DFT results

Mn2CrOsO6 (space group R3, No. 146) by r2SCAN+U -> bulk modulus K 202 GPa
PBrO4 (space group I-4, No. 82) by r²SCAN -> bulk modulus K 59 GPa
CsBiSe2 (space group R-3m, No. 166) by r2SCAN+rVV10 -> bulk modulus K 37 GPa
Ni4Pd (space group I4/m) by r2SCAN+rVV10 -> bulk modulus K 215 GPa